DFT results

[Hartree-Fock] trigonal Lu2In3Ga3N8 (#156), same cell size and shape as Sc2In3Ga3N8 (remark: without LO-TO splitting): top zone-centre optical mode = 821 cm^-1